crystal & symmetry & case & functional & result \\
\hline
MgRbH$_2$F & P4/mmm, No. 123 & - & PBEsol+D4 & static ε$_r$ 8.3 \\
BaPbWO6 & P312 & at 4 GPa & PET-OMat-S (machine-learned potential) & V/N 16.4 A^3/atom \\
AgCu2AsTe4 & I-42m & +1.6% biaxial strain in the (001) plane & PET-OMAD-S (machine-learned potential) & strain energy 2.124 meV atom⁻¹; average of the two in-plane principal stresses (tension taken as positive) 0.787 GPa \\
BeBaAsH & P3m1, No. 156 & - & GLLB-SC & m$_h$* (harmonic average over directions) 0.904 mₑ \\